r²SCAN+rVV10, without spin-orbit coupling, averaged at 300 K, over all directions run on ordered In0.75Al0.25As [P-43m] finished: mean hole effective mass m_h* = 0.51 mₑ